Computed values

BH2F_ads on rhodium (211)
functional: optB88-vdW//rev-vdW-DF2
remark: the same calculation in rev-vdW-DF2 missed its lab check; some starts fell apart, so it may be short-lived
adsorption energy (negative if bound): -1.93 eV
formation energy (against BH3(g), HF(g) and H2(g)): -3.38 eV

α-quartz SiO2(0001) with 9.7 OH per nm², all in geminal Si(OH)2 pairs, etch step (*O)2SiF(OH) + HF(g) + HF(g) → (*O)SiF2(OH) + *OH + HF(g) (HF breaking the Si-O back bond, with a second HF as the proton's relay), 1.44 nm² cell
functional: HSE06-D3(BJ)//r2SCAN+rVV10
remark: not checked against measurements; a better way to the gas may need less
desorption energy of the gaseous product: 0.52 eV

non-crystalline HfO2 with 6.7 surface OH groups per square nanometer, reaction aniline → aniline* (which only swaps a proton with the surface), 1.19 nm² cell
functional: ωB97M-V//r2SCAN+rVV10
remark: r2SCAN+rVV10 missed its lab check on barriers; one patch of a glass that a learned potential made; the saddle may be that of another motion; the step only swaps a proton, and leaves the molecule whole
activation barrier (from the adsorbed state): 1.21 eV
transition-state energy (relative to the separated reactants): -0.29 eV

CH3C(CH3)OH_ads on iridium (111)
functional: rev-vdW-DF2
remark: this method missed its lab check
formation energy (against CH4(g), H2O(g) and H2(g)): 1.60 eV

RuF4* on Al-terminated RuAl(100)
functional: detailed balance with unit sticking on r2SCAN+rVV10//rev-vdW-DF2
remark: the same calculation in rev-vdW-DF2 missed its lab check on binding energies
log10 of the desorption rate constant in s⁻¹ (200 °C): -70.6
log10 of the desorption rate constant in s⁻¹ (300 °C): -55.0
log10 of the desorption rate constant in s⁻¹ (400 °C): -44.1

the second intermediate in the aqueous cleavage of the Ge-O bond of GeCl3-OGeH3 (a cluster model of GeO2) by OH⁻, 3 further explicit waters, etchant at 1 mol/L, associative path; at this point: adduct
functional: B3LYP-D4/C-PCM
Ge-O distance (bond to the leaving group): 1.832 Å

electron-impact dissociative attachment of SnCl3(NH2) gas forming SnCl2(NH2) and Cl⁻
functional: B2GP-PLYP-D3(BJ)//ωB97X-D3(BJ)
remark: not checked against measurements
thermochemical threshold energy at 0 K: 0.03 eV

polar orthorhombic (Pca21) HfO2 with Ce on 6.25% of the cation sites, (111) film at +1% biaxial strain, one quasi-random Hf30Ce2O64 cell, uniform polarization reversal through the tetragonal structure
functional: r2SCAN+rVV10
remark: this method missed its lab check; real films switch at far lower fields
intrinsic coercive field from the path's steepest slope (forward): 15.9 MV/cm
intrinsic coercive field from the path's steepest slope (backward): 16.0 MV/cm

non-polar orthorhombic Hf0.5Zr0.5O2 (space group Pbcn) co-doped with 3.12 cat.% Y and 3.12 cat.% Ta, stress-free, one quasi-random Hf15Zr15YTaO64 cell
functional: r2SCAN+rVV10
remark: not checked against measurements
shortest edge of the pseudocubic cell: 4.960 Å
middle edge of the pseudocubic cell: 5.206 Å
longest edge of the pseudocubic cell: 5.689 Å

the transition state of the gas-phase reaction RuCp2 + Si(CH3)(OSiH3)3 → Ru(CH3)Cp + Si(OSiH3)3(cyclo[CHCHCHCHCH]), singlet path; second reactant: a molecular model of a methyl; surface modeled: a low-k organosilicate
functional: ωB97X-D3(BJ)
remark: another of the model's groups binds in the highest saddle, which may lie too low
Si-C distance (forming bond): 1.90 Å
Si-C Mayer bond order (forming bond): 1.00

organosilicate glass (SiCOH) with CH3/Si = 1 (Si22C22O33H66 model), reaction Si-O + HBr → Si-Br + H-O of one molecule with one Si-O bond, at one 1.64 Å bond picked for a low transition state, with the attacked Si bonded to O at 1.62, O at 1.64, O at 1.65 and C at 1.84 Å, and the leaving O to 2 Si at an angle of 127° to the bond
functional: PBE0-D3(BJ) on r2SCAN+rVV10 geometries
remark: not checked against measurements; the glass is a bond-switching model
energy of the molecule beside the bond before it reacts (relative to the free gas and the empty glass): -0.51 eV

La2O3 (0001) facet (hexagonal phase, hydroxylated with OH, rearranged) after an areal HCl uptake of 5.0 nm⁻², reaction HCl(g) → HCl(surface, split or whole), 1.20 nm² cell
functional: r2SCAN+rVV10
remark: not checked against measurements; a rebuilt layer, which a real surface needn't reach
mean reaction energy (from zero up to this coverage): -1.98 eV
mean reaction energy (from 3.3 per nm² up to this coverage): -1.55 eV